Within scalar-relativistic CCSD(T), the Zr + Sn system (two neutral atoms in free space) (lowest electronic state found, head-on collision, by centre-of-mass energy) (remark: not checked against measurements) is found to have a r$_{min}$(E = 1 eV) of 2.088 angstrom, a r$_{min}$(E = 30 eV) of 1.521 angstrom, a r$_{min}$(E = 100 eV) of 1.214 angstrom, a r$_{min}$(E = 300 eV) of 0.944 angstrom and a r$_{min}$(E = 1000 eV) of 0.699 angstrom. SrHgSn (P63mc) (r2SCAN structure) was studied in HSE06 + Boltzmann transport with a constant relaxation time (remark: the same calculation in r2SCAN missed its lab check on Hall coefficients for a constant mean free path; its Fermi surface is small, so slight doping could change this greatly), where its ordinary Hall coefficient R$_0$ at 295 K in a weak field parallel to a (negative for electron-like carriers) equals -15.3 ×10⁻¹⁰ m³/C, its low-field ordinary Hall coeff. (295 K, B ∥ c, n-type negative) equals -275 ×10⁻¹⁰ m³/C and its orientation-averaged normal Hall coefficient at 295 K (low field, negative for n-type conduction) equals -102 ×10⁻¹⁰ m³/C. Within r2SCAN, H$_{i}$ in InGaZnO$_4$ (P2/m) (Ga and Zn ordered in rows, charge +1, C1 but nearly Cs symmetry, atom: the defect's H, with 1 O as neighbours) is found to have a maximum eigenvalue of the atom's 3×3 on-site Hessian block (all other atoms frozen) of 46.8 eV/Å², an on-site force constant along the intermediate principal axis (all other atoms fixed) of 2.58 eV/Å², a self-force constant along the softest principal axis with the rest of the lattice frozen of 1.65 eV/Å² and a harmonic ZPE(H) − ZPE(D) of 89 meV. aqueous [Mg(C2H6O7P2)(H2O)4] (octahedral, singlet, ligand bound by 2 phosphoryl O, protonated at alcohol O and phosphoryl O ×2; ligand, in any protonation state: 1-hydroxyethane-1,1-diphosphonate) was studied in B3LYP-D4/C-PCM with no outer waters, where its shortest bond length from Mg to the ligand's phosphoryl O equals 2.022 Å, its longest bond length from Mg to the ligand's phosphoryl O equals 2.044 Å, its r$_{min}$(Mg–O$_{water}$) equals 2.105 angstrom and its longest Mg–water bond distance equals 2.114 angstrom. Within HSE06 ΔSCF on r2SCAN+rVV10 geometries, a C atom (bonded to 3 H, and to Al of the surface) of intact adsorbed AlMe3 on F/a-Al$_2$O$_3$ at 7.2 F atoms nm⁻² (coverage 0.90 per nm²) (remark: not checked against measurements; one small patch, and a learned potential made the glass; the surface is metastable, as it has a lower form; partly dissociated, with a bond stretched by over 18%; at best metastable, as a reacted form is lower; a bond of the surface opens) is found to have a C 1s core-level shift (CLS) referenced to C coordinated by 3 H and Al in the free AlMe3 molecule of 1.13 eV. Within rev-vdW-DF2, the reaction Ta(NH)F2* → TaF2* + NH* on N-terminated ε-TaN(10-11) (remark: this method missed its lab check; the saddle has no imaginary mode on a rigid slab) is found to have a transition-state energy relative to the adsorbed reactant of 0.68 eV. the reaction NH$_2$* + O* → NH* + OH* on the Ru(0001) surface was studied in r2SCAN+rVV10//rev-vdW-DF2 (remark: the same calculation in rev-vdW-DF2 missed its lab check), where its activation energy relative to the separately adsorbed reactants equals 1.40 eV. the gas-phase dissociative electron attachment e⁻ + YCl2(OMe) → YCl2 + OCH3⁻ was studied in r2SCAN-D4//ωB97X-D3(BJ) (remark: not checked against measurements), where its thermochemical threshold at 0 K equals 3.48 eV. hydrogen interstitial close to the amorphous SiO$_2$/amorphous InGaZnO$_4$ interface (0.6 Å into the amorphous SiO2 from interface 2, bonded to 1 O at charge +1, bonded to 1 Si at charge -1, Fermi level at the VBM of amorphous InGaZnO4, against H2 molecules) was studied in r2SCAN (remark: one site in one model; not checked against measurements), where its E$_f$ (q = +1) equals -2.11 eV. Within LC-ωPBE-D3(BJ)/SMD//B3LYP-D4, the aqueous cleavage of the Ge-Ge bond of Ge(GeH3)(OH)2-GeH3 (a cluster model of germanium) by NH3 (3 further explicit waters, etchant at 1 mol/L, direct path with no adduct) (remark: this method missed its lab check; the change with temperature is unreliable; ωB97M-V's barriers for Ge and SiGe are far above those from measured etch rates) is found to have a log10 k (Eyring, per bond, k in s⁻¹, 80 °C, 1 M etchant) of -8.9. [Ni(H$_2$O)$_6$]²⁺(aq) + NH$_3$(aq) ⇌ [Ni(NH$_3$)(H$_2$O)$_5$]²⁺(aq) + H$_2$O was studied in r2SCAN-D4/SMD//B3LYP-D4 with no outer waters (remark: the same calculation in ωB97M-V/SMD missed its lab check; the method's mean absolute error on like measurements is 8.8 log units), where its log10 of the association constant at 25 °C equals 7.0. the gas-phase reaction SiFI3 → SiFI + I2 was studied in rev-vdW-DF2//PBE0-D3(BJ) (remark: the same calculation in ωB97M-V missed its lab check on main-group barriers), where its Eyring activation enthalpy at 298 K (single step) equals 266.6 kJ/mol. The etch step *NH2 + *NH → *N + NH3(g) (NH3 forming from NH2 and a neighbouring NH; once the site has reacted with 3 HCl) on unpassivated GaN(10$\bar{1}$0) surface (0.99 nm² cell) was studied in r2SCAN+rVV10 (remark: not checked against measurements; the initial surface may have a lower form), where its activation energy E$_a$ equals 3.23 eV and its transition-state energy relative to the adsorbed products equals 0.62 eV. Within scalar-relativistic r2SCAN, the Xe + Re system (two neutral atoms in free space) (lowest electronic state found, positive if the Re end is positive) is found to have a dipole moment at a separation of 0.9 Å of -4.90 D, a dipole moment at a separation of 1 Å of -3.74 D, a dipole moment at a separation of 1.1 Å of -2.45 D, a dipole moment at a separation of 1.2 Å of -1.93 D, a dipole moment at a separation of 1.3 Å of -1.16 D and a dipole moment at a separation of 1.4 Å of -0.26 D. Within r2SCAN + Boltzmann transport with a constant relaxation time, Li (Fm$\bar{3}$m) (r2SCAN structure) (remark: this method missed its lab check on Hall coefficients for a constant mean free path) is found to have a normal Hall coefficient at 295 K (low field, negative for n-type conduction) of -1.23 ×10⁻¹⁰ m³/C. The band of the N-H stretch of NH bonded to two Si (the higher in wavenumber of 2 such; one mode per cell) at the reacting site after the step N-H* + Hf(OMe)4 → N-Hf(OMe)3* + MeOH on (0001) surface of β-Si$_3$N$_4$ bearing 6.0 NH$_2$ and 6.0 NH per square nanometer (1.5 nm² cell) was studied in r2SCAN+rVV10 (remark: such values missed their lab check in r2SCAN+rVV10; the product may have lower forms), where its harmonic frequency equals 3510 cm^-1, its anharmonic vibrational frequency in the Morse approximation equals 3351 cm^-1 and its harmonic band position after H → D exchange equals 2564 cm^-1. Within PBE0-D3(BJ)//ωB97X-D3(BJ), the gas-phase dissociative ionization e⁻ + ZrCp(NH2)2 → ZrCp(NH2)⁺ + NH2 + 2 e⁻ (remark: not checked against measurements) is found to have a thermochemical threshold at 0 K of 9.91 eV. Within HSE06, Ti2CS (P63/mmc) (r2SCAN structure) is found to have a ρ₀λ product along a (constant mean free path approximation) of 26.7 ×10⁻¹⁶ Ω m², a ρλ along the c axis at constant λ of 39.3 ×10⁻¹⁶ Ω m² and a ρ·λ (constant-MFP model, with ρ taken as 3/Tr σ) of 29.9 ×10⁻¹⁶ Ω m². outdiffusion of atomic oxygen at the nickel/silicon-terminated NiSi(111) surface (axes b < a < c, the most weakly bound atom of an adsorbed layer of 5.2 O atoms/nm² (4 per cell), with the others left on the surface, from its most stable site up to 2.15 Å deep to that on the surface) was studied in rev-vdW-DF2 + harmonic transition-state theory (remark: not checked against measurements; the layer reconstructs the surface, and other reconstructions may be lower; rough, as the saddle is mainly a motion of other atoms; the saddle leads to a state with a displaced host atom), where its log₁₀(k/s⁻¹) at 200 °C equals 6.5, its log₁₀(k/s⁻¹) at 300 °C equals 7.7 and its log₁₀(k/s⁻¹) at 400 °C equals 8.6. Within transition-state theory on r2SCAN+rVV10 with RPBE's prefactor, a zinc adatom on nickel (111) (remark: this method missed its lab check on barriers; only a scale, as the barrier is under 3 kT) is found to have an adatom hop rate per path along the easy diffusion direction at 25 °C of 8.8e+10 s⁻¹, an adatom hop rate per path along the easy diffusion direction at 100 °C of 1.5e+11 s⁻¹, an adatom hop rate per path along the easy diffusion direction at 250 °C of 2.9e+11 s⁻¹ and an adatom hop rate per path along the easy diffusion direction at 400 °C of 4.2e+11 s⁻¹. interstitial H in amorphous Ga-Zn oxide (Ga:Zn = 1:5) (charge +1, as a hydroxyl whose O is bonded to Zn at 2.01 Å, Zn at 2.01 Å, Zn at 2.04 Å, with the next O 1.9 Å from H) was studied in r2SCAN (remark: a learned potential made the glass; this method's wavenumbers just missed their lab check), where its calculated harmonic O-H stretch frequency equals 3485 cm^-1, its O–H bond distance equals 0.977 angstrom and its Bader charge of the hydrogen atom equals 0.60 e. The reaction Si-H* + SiMe3(NMe2) → Si-NMe2* + SiHMe3 (SiMe3(NMe2) = (dimethylamino)trimethylsilane) on Si-H-terminated α-cristobalite SiO$_2$(101) (4.9 groups/nm²) (1.63 nm² cell) was studied in r2SCAN+rVV10 (remark: this method missed its lab check on barriers), where its activation energy from the adsorbed state equals 1.41 eV and its E$_{TS}$ relative to the separated reactants equals 0.98 eV. Li and Zr co-doped wurtzite GaN (2.08% and 4.17% of cation sites, respectively) (stress-free, one quasi-random Ga45Zr2LiN48 cell, single domain) was studied in r2SCAN (remark: the same calculation in r2SCAN+rVV10 missed its lab check), where its piezoelectric coefficient d$_{33}$ equals 3.4 pm/V, its piezoelectric coefficient d$_{31}$ equals -1.6 pm/V, its piezoelectric coefficient d$_{15}$ equals -3.1 pm/V and its piezoelectric strain coefficient d33,f of a laterally clamped film, along c equals 2.49 pm/V. Within ωB97X-D3(BJ), the gas-phase oxidative addition Ru(CO)3 + CH3CH2I → Ru(C2H5)I(CO)3 is found to have a Hirshfeld charge on Ru in the product of 0.27 e.